an As dangling bond (backed by one Al, one Ga and one In) with added Cl near the interface of Al2O3 on As-terminated In0.5Ga0.5As(001), 0.8 Å into the In0.5Ga0.5As from interface 2, the lower As-terminated (001) face of In0.5Ga0.5As against Al2O3 | TASK (remark: one site in one model; one charge is only metastable; a lower structure may be missing; the passivant doesn't stay bonded at the defect; includes a wider rearrangement of the stack; the defect moves or rebonds away from this site; the same calculation in HSE06 missed its lab check) | thermodynamic charge transition level ε(-1/-2) referenced to the In$_{0.5}$Ga$_{0.5}$As valence band maximum -0.15 eV